formula; space group; case; method; remark; result
Sr3Fe2O4Br2; I4/mmm; -; HSEsol; -; maximum local spin moment 3.687 Bohr magnetons
MnCl3; R-3; -; TPSS; -; maximum local spin moment 3.756 Bohr magnetons
trirutile Ta2VO6; -; biaxially strained by +2% in the (001) plane; r2SCAN; not the ground state; "maximum local spin moment 2.458 Bohr magnetons; median optical transition energy 4.936 eV; elastic strain energy 9.835 meV/atom; average in-plane stress (σ_xx + σ_yy)/2 (tensile > 0) 6.973 GPa"
LaFeSe3; Pnma; ferromagnetic (001) planes stacked antiferromagnetically; HSE06; -; maximum local spin moment 3.812 Bohr magnetons